Calculated properties

## (101)-oriented alpha-cristobalite SiO2 with a silanol number of 4.9 OH/nm2 (all single silanols), reaction O-WF5* + MeOH → O-WF4(OMe)* + HF (co-reactant's ligand exchange; following O-H* + WF6 → O-WF5* + HF; the grafted W is bonded to one O of the surface), simulation box cross-sectional area: 1.63 nm2
transition-state theory on HSE06-D3(BJ)//r2SCAN+rVV10 results
remark: r2SCAN+rVV10 missed its lab check on barriers
base-10 log of the elementary-step rate constant, in s⁻¹, from the adsorbed initial state at 300 °C: 1.4
base-10 log of the elementary-step rate constant, in s⁻¹, from the adsorbed initial state at 400 °C: 2.7